Calculated properties

Compound & Case & Theory & Remark & Chemical shift ΔE$_{b}$ of the fluorine 1s binding energy relative to fluorine bonded to nitrogen in NF$_{3}$ vapour [eV] \\
\hline
clean bixbyite In$_{2}$O$_{3}$(111) surface & F atom (bonded to 2 In of the surface; F-surface In 2.20 to 2.24 Å; one of 2 alike) of reacted NF3 (split into NO (with O from the slab, on O) and 3 × F (on In)), coverage = 0.56/nm2 & PBEsol ΔSCF on r2SCAN+rVV10 geometries & not checked against measurements; other products may be lower & -5.87 \\